Simulation summary

Compound; Space group; System; Method; Remark; Result
RuCu; #221; constrained to the NiCu lattice; r2SCAN; -; "N(E) within ~0.2 eV of E_F 0.919 states/eV per atom; average Fermi velocity 4.798 10⁵ m/s"
Ge7C; #156; (0001) biaxial strain, ε = +1.6%; PBEsol; doubtful: the k-mesh, or the interpolation on it, may be too coarse; N(E) within ~0.2 eV of E_F 0.113 states/eV per atom
RhPt2Pd2Au3; #10; (001) biaxial strain, ε = -3%; PBE; doubtful; "N(E) within ~0.2 eV of E_F 1.228 states/eV per atom; maximum site-projected spin moment 0.000 Bohr magnetons"
Ga2Te3; #166; -; rSCAN; -; N(E) within ~0.2 eV of E_F 0.278 states/eV per atom
Pd; Fm-3m; -; r2SCAN; -; "N(E) within ~0.2 eV of E_F 2.146 states/eV per atom; average Fermi velocity 2.792 10⁵ m/s"
MnGeSSe; #31; -; r2SCAN+rVV10; -; "N(E) within ~0.2 eV of E_F 0.033 states/eV per atom; spin polarisation near the Fermi level -12.15 %; maximum site-projected spin moment 4.455 Bohr magnetons"
GeZrCSn; #25; -; PBE; -; "N(E) within ~0.2 eV of E_F 0.506 states/eV per atom; average Fermi velocity 4.277 10⁵ m/s"
Ti4NbN5; #166; -; PBEsol; -; N(E) within ~0.2 eV of E_F 0.393 states/eV per atom
millerite (NiS); R3m; -2% biaxial strain in the (0001) plane; RPBE; -; N(E) within ~0.2 eV of E_F 0.445 states/eV per atom
WMoCo2; #65; -; PBEsol; -; "N(E) within ~0.2 eV of E_F 0.584 states/eV per atom; average Fermi velocity 4.994 10⁵ m/s"
KCu4Se3; P4/mmm; -; r2SCAN; -; N(E) within ~0.2 eV of E_F 0.414 states/eV per atom
La3InB; Pm-3m; on the lattice of La3InC; PBEsol; -; "N(E) within ~0.2 eV of E_F 0.948 states/eV per atom; polycrystalline shear modulus in the Voigt-Reuss-Hill approximation 29.26 GPa; VRH-averaged elastic modulus E 75.23 GPa; elastic stiffness coefficient c11 100.6 GPa; elastic stiffness coefficient c12 37.45 GPa; elastic stiffness coefficient c44 27.80 GPa"
HfNbO4; #115; (001) biaxial strain, ε = +2%; r2SCAN; doubtful: the average over energy may be far from the value at the Fermi level itself, and can even change the other way; N(E) within ~0.2 eV of E_F 0.656 states/eV per atom
SiC; P63/mmc; -; r2SCAN; -; "N(E) within ~0.2 eV of E_F 0.084 states/eV per atom; relative total energy (R3m phase taken as zero) 860.1 meV per atom"
NbReSSe3; P3m1; -; LDA; -; "N(E) within ~0.2 eV of E_F 0.747 states/eV per atom; maximum site-projected spin moment 0.000 Bohr magnetons"
PtCo2Al6; #123; 8 GPa; PW91; -; N(E) within ~0.2 eV of E_F 0.484 states/eV per atom